Calculated properties

1. wurtzite GaN, Cd-Ge pair (Cd_Ga–Ge_Ga), charge +1, spin 1/2, about C1 symmetry: PBEsol on HSE06 geometries total spin population on the Cd atoms 0.04 electrons, total spin population on the Ga atoms 0.00 electrons, total spin population on the Ge atoms 0.00 electrons, total spin population on the N atoms 0.96 electrons